DFT results

crystal & space group & theory & remark & result \\
\hline
Sc₅SiTe₄ & #87 & r2SCAN+rVV10 & - & elongation of the crystal's equilibrium form 1; particle flatness (Wulff model) 1.03; fraction of the Wulff shape covered by the predominant {hkl} family 39 %; area-averaged γ of the equilibrium crystal shape (ECS) 0.66 J/m^2; 5 nm particle formation energy -1.120 eV/atom; sphericity (Wulff construction) 0.85 \\
Hf₃N₂ & #164 & r²SCAN & - & elongation of the crystal's equilibrium form 1.1; particle flatness (Wulff model) 1; fraction of the Wulff shape covered by the predominant {hkl} family 64.7 %; area-averaged γ of the equilibrium crystal shape (ECS) 1.70 J/m^2; 5 nm particle formation energy -1.306 eV/atom; sphericity (Wulff construction) 0.86 \\
Ti3CrCo2 & Cmmm & r²SCAN & - & elongation of the crystal's equilibrium form 1.01; particle flatness (Wulff model) 1.01; area-averaged γ of the equilibrium crystal shape (ECS) 2.207 J/m^2; 5 nm particle formation energy 0.019 eV/atom; sphericity (Wulff construction) 0.94 \\
Sc₅Si₄ & #92 & r²SCAN & - & elongation of the crystal's equilibrium form 1; particle flatness (Wulff model) 1.02; fraction of the Wulff shape covered by the predominant {hkl} family 28 %; area-averaged γ of the equilibrium crystal shape (ECS) 1.476 J/m^2; 5 nm particle formation energy -0.610 eV/atom; sphericity (Wulff construction) 0.97 \\
Ag5CdCl8 & I-4 & r2SCAN+rVV10 & with most of the surface rearranged & elongation of the crystal's equilibrium form 1; particle flatness (Wulff model) 1.11; area-averaged γ of the equilibrium crystal shape (ECS) 0.316 J/m^2; sphericity (Wulff construction) 0.94 \\
Mo₇Ta & #71 & r²SCAN & - & elongation of the crystal's equilibrium form 1; particle flatness (Wulff model) 1; area-averaged γ of the equilibrium crystal shape (ECS) 3.12 J/m^2; 5 nm particle formation energy 0.317 eV/atom; sphericity (Wulff construction) 0.96 \\
VLaO₄ & #14 & r²SCAN & - & elongation of the crystal's equilibrium form 1.49; particle flatness (Wulff model) 1.1; fraction of the Wulff shape covered by the predominant {hkl} family 45 %; area-averaged γ of the equilibrium crystal shape (ECS) 0.63 J/m^2; 5 nm particle formation energy -3.202 eV/atom; sphericity (Wulff construction) 0.876 \\
RhEuSr₃O₆ & #167 & r²SCAN & - & elongation of the crystal's equilibrium form 1.67; particle flatness (Wulff model) 1; fraction of the Wulff shape covered by the predominant {hkl} family 48 %; area-averaged γ of the equilibrium crystal shape (ECS) 1.129 J/m^2; 5 nm particle formation energy -2.512 eV/atom; sphericity (Wulff construction) 0.91 \\